Computed values

* PbZrO3 in No. 55, Zr-site Ge: DFT-r2SCAN Q_Bader(Ge), q = +4 2.47 e, Q_Bader(Ge), q = 0 2.49 e, Q_Bader(Ge), q = -2 1.37 e
* Ga7AlAs8 in No. 216, Ga-site Ge, ordered alloy, Wyckoff position 4a, coordinated by 4 As at an average distance of 2.46 Å: DFT-r2SCAN Q_Bader(Ge), q = +1 0.54 e